Computed values

trigonal AlBN2 [P3m1] by HSE06@PBE → calculated max. energy gap near EF 5.567 eV, calculated ε(lowest unoccupied) − ε(highest occupied) 5.567 eV
NbSeTe [P63mc], sheet, 5 layers by PBE → density of states N(E) averaged over approximately EF ± 0.2 eV 1.006 states/eV per atom